Simulation summary

Task: estimate the r2SCAN+rVV10 result for the short-circuited TaC(111)/wz-AlN(0001)/TaC(111) heterostructure with each electrode terminated by its Ta plane (8 cation planes thick, rock-salt TaC strained to fit the film, abrupt single-domain model, at the interface that the polarization points toward) (remark: not checked against measurements).
Answer: areal number density of film Al to electrode Ta contacts 36.0 per nm², minimum distance between Al in the film and Ta in the electrode 2.97 Å and average Al–Ta contact length (Al in the film, Ta in the electrode) 2.98 Å